- tetragonal K2Se4TiZn in I-42m, No. 121, window: 150 450: hybrid DFT (HSE06) dominant Raman peak position (HSE06, 150–450 cm⁻¹ window) 223 cm^-1, Raman scattering efficiency of the strongest peak in the 150–450 cm⁻¹ range (HSE06) 1115.2 10⁻⁹ per cm and steradian, HSE06 Raman efficiency summed over all non-longitudinal modes between 150 and 450 cm⁻¹ 1379.4 10⁻⁹ per cm and steradian, fraction of the full spectrum's integrated Raman intensity due to the strongest line from 150 to 450 cm⁻¹, calculated with HSE06 51 %, ω_max(Γ) in HSE06 without LO-TO splitting 326 cm^-1